First-principles data

slab model of the orthorhombic Pca21 HfO2 (111) surface (free-standing, 3 cation layers), polar axis along c, 1×2 supercell, 1 O²⁻ transferred from the negative to the positive surface per 90 Å²; HSE06 on r²SCAN+rVV10 geometries (remark: not checked against measurements); reaction energy ΔEr for placing charges on the bare slab's two surfaces (per pair, exothermic if negative) -0.237 eV; ionization energy shift with respect to the bare film (referenced to the bulk band edge, average of both faces) -0.06 eV
a free-standing (100) film of 6 cation layers cut from non-polar orthorhombic (Pbcn) ZrO2, indexed on a 5.0 × 5.6 × 5.2 Å cell, with 1 × (O replaced by NH) on each face per 29 Å² cell; HSE06 on r²SCAN+rVV10 geometries (remark: not checked against measurements; the Pbcn crystal isn't quite a minimum; the bare film is only metastable; it may have no barrier to the lower form; only metastable); reaction energy relative to the bare film per O replaced by NH, with NH3 consumed and H2O released (negative if favorable) 0.758 eV